Calculated properties

Within r²SCAN, initial state alone, tetragonal niobium manganese carbide Nb3Mn3C (I41md) (element: Mn) is found to have an average Mn 2p3/2 binding energy in the initial-state approximation of 638.38 eV and a maximum Mn 2p3/2 BE difference between sites (initial-state estimate) of 0.41 eV.